Simulation summary

| compound | case | method | remark | packing density with the lowest energy per molecule (out of 3.94, 4.51 and 5.26) [molecules/nm²] |
|---|---|---|---|---|
| bare Cu(100) | ordered monolayer of the thiol C12H10S (R-SH → RS* + ½ H2, R = biphenyl-4-yl) | r2SCAN+rVV10 on rev-vdW-DF2 geometries | this kind of calculation missed its lab check; without the metal adatoms that real thiolates bind | 4.51 |